Calculated properties

| compound | space group | theory | calculated energy gap [eV] | experimental value |
|---|---|---|---|---|
| orthorhombic yttrium orthoscandate | Pmn2$_1$ | mBEEF | 2.86 | YScO3 (amorphous): band gap 6.0 eV (film) |